{"compound": "orthorhombic Ti2Nb2CoAl7", "space_group": "#44", "method": "DFT-PBEsol", "net magnetization [μ_B/atom]": 0.1}
{"compound": "tetragonal LaMnIn5", "space_group": "#123", "system": "+1% isotropic strain within the (100) plane", "method": "WC", "net magnetization [μ_B/atom]": 0.4}
{"compound": "tetragonal HfFe2Pd9", "space_group": "#123", "system": "(110) biaxial strain, ε_∥ = +2%, ε_⊥ = 0", "method": "HSE12s", "net magnetization [μ_B/atom]": 0.8}
{"compound": "trigonal Sr2CoZnO2S2", "space_group": "#156", "system": "with the lattice vectors of Sr2CoZnO2Se2", "method": "DFT-r2SCAN", "net magnetization [μ_B/atom]": 0.4}
{"compound": "tetragonal Pu2Pt2Sn", "space_group": "#127", "method": "DFT (LDA)", "net magnetization [μ_B/atom]": 2.0}
{"compound": "W2CoPt", "space_group": "Pmmm", "method": "DFT-r2SCAN", "net magnetization [μ_B/atom]": 0.3}
{"compound": "Mn2Fe5Co3", "space_group": "P2/m", "method": "DFT-PBEsol", "remark": "doubtful", "net magnetization [μ_B/atom]": 0.6}
{"compound": "hexagonal BaCo3Cu2", "space_group": "#191", "method": "HSEsol", "net magnetization [μ_B/atom]": 0.8}
{"compound": "trigonal Ni8AuCoSn2", "space_group": "#156", "method": "WC", "net magnetization [μ_B/atom]": 0.2}
{"compound": "monoclinic Mn2P2O7", "space_group": "#14", "method": "PBEsol+SOC", "net magnetization [μ_B/atom]": 0.9}
{"compound": "tetragonal ThCr2Ge2", "space_group": "#139", "method": "DFT-PBEsol", "net magnetization [μ_B/atom]": 0.0}
{"compound": "hexagonal VPd3", "space_group": "#194", "system": "(0001) biaxial strain, ε_∥ = +1.5%, ε_⊥ = 0", "method": "DFT-HSE06", "net magnetization [μ_B/atom]": 0.5}
{"compound": "monoclinic Ca2RuIrO6", "space_group": "#12", "method": "vdW-DF-cx", "net magnetization [μ_B/atom]": 0.0}
{"compound": "TiMnFe4", "space_group": "F-43m", "system": "+1.12% shear strain between [001] and [110]", "method": "AM05", "net magnetization [μ_B/atom]": 1.6}
{"compound": "tetragonal Ni3Pt4Cu", "space_group": "#123", "method": "HSE03", "net magnetization [μ_B/atom]": 0.6}
{"compound": "monoclinic Zr2WCo3AlGe2", "space_group": "#6", "method": "DFT-HSE06", "net magnetization [μ_B/atom]": 0.4}
{"compound": "tetragonal Cr2NiCu", "space_group": "#123", "method": "DFT-HSE06", "net magnetization [μ_B/atom]": 0.0}
{"compound": "monoclinic Fe2Co5Ni5", "space_group": "#12", "system": "-1% isotropic strain within the (010) plane", "method": "DFT-HSE06", "net magnetization [μ_B/atom]": 1.6}
{"compound": "rhombohedral CaLa2RhO6", "space_group": "#148", "system": "-2.25% isotropic strain within the (0001) plane", "method": "DFT-HSE06", "net magnetization [μ_B/atom]": 0.1}
{"compound": "hexagonal Cr3GaC2", "space_group": "#194", "system": "[11-20] axis strained by +1%, remaining dimensions unchanged", "method": "DFT-r2SCAN", "net magnetization [μ_B/atom]": 0.8}
{"compound": "tetragonal SrCrO2", "space_group": "#123", "system": "(100) biaxial strain, ε_∥ = +2%, ε_⊥ = 0", "method": "optPBE-vdW", "net magnetization [μ_B/atom]": 0.0}
{"compound": "orthorhombic Fe4Co3Ni", "space_group": "#47", "method": "DFT (LDA)", "net magnetization [μ_B/atom]": 2.0}
{"compound": "tetragonal ScCrO4", "space_group": "#141", "system": "magnetic ordering: ferromagnetic", "method": "DFT-PBEsol", "net magnetization [μ_B/atom]": 0.2}
{"compound": "tetragonal CuCoSe2", "space_group": "#115", "method": "optB88-vdW", "remark": "not the ground state", "net magnetization [μ_B/atom]": 0.5}
{"compound": "trigonal Co5Ni2Si2Ge2", "space_group": "#156", "method": "revTPSS", "net magnetization [μ_B/atom]": 0.3}
{"compound": "tetragonal Fe2TeS6", "space_group": "#136", "system": "external pressure of 20 GPa", "method": "DFT-r2SCAN", "net magnetization [μ_B/atom]": 0.3}
{"compound": "cubic C4H12Br4FeAs", "space_group": "#216", "method": "HSEsol", "net magnetization [μ_B/atom]": 0.2}
{"compound": "rhombohedral MgCr2TaO6", "space_group": "#146", "method": "DFT-HSE06", "net magnetization [μ_B/atom]": 0.5}
{"compound": "AgCrP2S6", "space_group": "P2/c", "system": "+2.4% uniaxial strain along [001]", "method": "MS0", "remark": "not the ground state", "net magnetization [μ_B/atom]": 0.3}
{"compound": "tetragonal CdCoO2", "space_group": "#123", "method": "DFT-PBEsol", "net magnetization [μ_B/atom]": 0.8}
{"compound": "Co4Cu5Ni", "space_group": "P2/m", "method": "EV93", "net magnetization [μ_B/atom]": 0.7}
{"compound": "cubic MnNi2Li", "space_group": "#225", "method": "MS-B86bl", "net magnetization [μ_B/atom]": 1.1}